Computed values

Task: estimate the r²SCAN result for Ti2ReSi6 (C222).
Answer: incompressibility 182 GPa

Task: estimate the r2SCAN+rVV10 result for MgGa2SnAs4 (I-42m).
Answer: incompressibility 64 GPa

Q: What does r2SCAN+U give for BaCu₂Ge₂O₇ (Pnma, No. 62)?
A: The incompressibility is 83 GPa.

Task: estimate the r²SCAN result for trirutile V₂WO₆.
Answer: incompressibility 223 GPa